r2SCAN meta-GGA run on HfZr2Pd4As4 in Pm finished: rigidity modulus = 56.3 GPa, Young's modulus of elasticity = 148 GPa, Poisson's ratio ν = 0.32, mass density = 9.05 g/cm^3, bulk modulus B = 134 GPa, universal anisotropy index A^U = 0.23
r2SCAN+U run on ScMn₂O₄ in Imma finished: rigidity modulus = 46.1 GPa, Young's modulus of elasticity = 125 GPa, Poisson's ratio ν = 0.36, mass density = 4.41 g/cm^3, bulk modulus B = 145 GPa, universal anisotropy index A^U = 2.7
r2SCAN+rVV10 run on V₂GaTe₄ in C2/m finished: rigidity modulus = 21.4 GPa, Young's modulus of elasticity = 55.5 GPa, Poisson's ratio ν = 0.30, mass density = 6.31 g/cm^3, bulk modulus B = 44.9 GPa, universal anisotropy index A^U = 1.3
r2SCAN+rVV10 run on C₂H₆N₈O₅ in P1̄ finished: rigidity modulus = 7.0 GPa, Young's modulus of elasticity = 18.9 GPa, Poisson's ratio ν = 0.34, mass density = 1.91 g/cm^3, bulk modulus B = 17.1 GPa, universal anisotropy index A^U = 5.7
r2SCAN meta-GGA run on SnYF₇ in P2₁/c finished: rigidity modulus = 36.5 GPa, Young's modulus of elasticity = 89.1 GPa, Poisson's ratio ν = 0.22, mass density = 4.33 g/cm^3, bulk modulus B = 51.3 GPa, universal anisotropy index A^U = 2.0
r2SCAN meta-GGA run on HfZrPd in P4/nmm finished: rigidity modulus = 53.8 GPa, Young's modulus of elasticity = 143 GPa, Poisson's ratio ν = 0.33, mass density = 10.6 g/cm^3, bulk modulus B = 136 GPa, universal anisotropy index A^U = 0.66
r2SCAN meta-GGA run on T′-La2CuO4 in I4/mmm finished: rigidity modulus = 64.9 GPa, Young's modulus of elasticity = 169 GPa, Poisson's ratio ν = 0.30, mass density = 6.69 g/cm^3, bulk modulus B = 138 GPa, universal anisotropy index A^U = 0.72; vs measured: La2CuO4 (Cmce): shear modulus 62.92 GPa (ceramic, corrected to zero porosity), Young's modulus 152 GPa (ceramic, corrected to zero porosity), density 7.03 g/cm³ (single crystal, annealed in N2), bulk modulus 122 GPa (ceramic, corrected to zero porosity)
r2SCAN meta-GGA run on Al₉Mg₂Y in R3̄m finished: rigidity modulus = 33.6 GPa, Young's modulus of elasticity = 87.7 GPa, Poisson's ratio ν = 0.31, mass density = 2.83 g/cm^3, bulk modulus B = 75.5 GPa, universal anisotropy index A^U = 0.08
r2SCAN meta-GGA run on Al₂Ba₃Si₂ in Immm finished: rigidity modulus = 23.0 GPa, Young's modulus of elasticity = 57.3 GPa, Poisson's ratio ν = 0.24, mass density = 3.91 g/cm^3, bulk modulus B = 37.0 GPa, universal anisotropy index A^U = 0.78
r2SCAN meta-GGA run on Zr3Ru2Rh in P4/mmm finished: rigidity modulus = 67.9 GPa, Young's modulus of elasticity = 182 GPa, Poisson's ratio ν = 0.34, mass density = 9.20 g/cm^3, bulk modulus B = 187 GPa, universal anisotropy index A^U = 0.16
r2SCAN+rVV10 run on Te₂SO₇ in Pmn2₁ finished: rigidity modulus = 22.2 GPa, Young's modulus of elasticity = 55.9 GPa, Poisson's ratio ν = 0.26, mass density = 4.65 g/cm^3, bulk modulus B = 36.4 GPa, universal anisotropy index A^U = 0.66; vs measured: density 4.61 g/cm³ (calculated from X-ray cell)
r2SCAN meta-GGA run on TlCs in Fddd finished: rigidity modulus = 5.2 GPa, Young's modulus of elasticity = 13.4 GPa, Poisson's ratio ν = 0.28, mass density = 5.75 g/cm^3, bulk modulus B = 10.0 GPa, universal anisotropy index A^U = 0.71
r2SCAN meta-GGA run on TiHfN₂ in R3̄m finished: rigidity modulus = 178 GPa, Young's modulus of elasticity = 439 GPa, Poisson's ratio ν = 0.23, mass density = 9.95 g/cm^3, bulk modulus B = 274 GPa, universal anisotropy index A^U = 0.19
r2SCAN meta-GGA run on Ir₄La₈Ca in C2/m finished: rigidity modulus = 13.6 GPa, Young's modulus of elasticity = 36.0 GPa, Poisson's ratio ν = 0.33, mass density = 6.97 g/cm^3, bulk modulus B = 33.0 GPa, universal anisotropy index A^U = 0.69
r2SCAN meta-GGA run on LiVO₅Te in P2₁2₁2₁ finished: rigidity modulus = 29.8 GPa, Young's modulus of elasticity = 71.5 GPa, Poisson's ratio ν = 0.20, mass density = 4.31 g/cm^3, bulk modulus B = 38.9 GPa, universal anisotropy index A^U = 0.33
r2SCAN meta-GGA run on Ta2Nb3Mo2 in C2/m finished: rigidity modulus = 59.3 GPa, Young's modulus of elasticity = 162 GPa, Poisson's ratio ν = 0.37, mass density = 11.4 g/cm^3, bulk modulus B = 206 GPa, universal anisotropy index A^U = 0.47
r2SCAN meta-GGA run on ZnTe₆O₁₃ in R3̄ finished: rigidity modulus = 30.3 GPa, Young's modulus of elasticity = 75.2 GPa, Poisson's ratio ν = 0.24, mass density = 6.00 g/cm^3, bulk modulus B = 48.2 GPa, universal anisotropy index A^U = 1.2
r2SCAN meta-GGA run on Ta2GeC in R3m finished: rigidity modulus = 115 GPa, Young's modulus of elasticity = 296 GPa, Poisson's ratio ν = 0.28, mass density = 13.2 g/cm^3, bulk modulus B = 228 GPa, universal anisotropy index A^U = 0.86
r2SCAN+rVV10 run on IrCoTe₄ in P2/m finished: rigidity modulus = 24.1 GPa, Young's modulus of elasticity = 63.4 GPa, Poisson's ratio ν = 0.31, mass density = 8.97 g/cm^3, bulk modulus B = 49.7 GPa, universal anisotropy index A^U = 1.6
r2SCAN meta-GGA run on Be₃LaP₃ in Pnma finished: rigidity modulus = 62.1 GPa, Young's modulus of elasticity = 151 GPa, Poisson's ratio ν = 0.22, mass density = 3.75 g/cm^3, bulk modulus B = 88.0 GPa, universal anisotropy index A^U = 0.35
r2SCAN meta-GGA run on LaMn2GeC in Cmcm finished: rigidity modulus = 62.6 GPa, Young's modulus of elasticity = 152 GPa, Poisson's ratio ν = 0.21, mass density = 6.56 g/cm^3, bulk modulus B = 86.9 GPa, universal anisotropy index A^U = 0.26
r2SCAN meta-GGA run on Zn₂Pt₂Sr in I4/mmm finished: rigidity modulus = 27.9 GPa, Young's modulus of elasticity = 76.5 GPa, Poisson's ratio ν = 0.37, mass density = 10.2 g/cm^3, bulk modulus B = 98.0 GPa, universal anisotropy index A^U = 0.46
r2SCAN meta-GGA run on Zn₃Ag₂F₈ in C2/m finished: rigidity modulus = 8.1 GPa, Young's modulus of elasticity = 23.3 GPa, Poisson's ratio ν = 0.44, mass density = 5.20 g/cm^3, bulk modulus B = 62.6 GPa, universal anisotropy index A^U = 9.0
r2SCAN meta-GGA run on InPt₈La₃ in R3m finished: rigidity modulus = 48.8 GPa, Young's modulus of elasticity = 131 GPa, Poisson's ratio ν = 0.35, mass density = 14.8 g/cm^3, bulk modulus B = 143 GPa, universal anisotropy index A^U = 0.22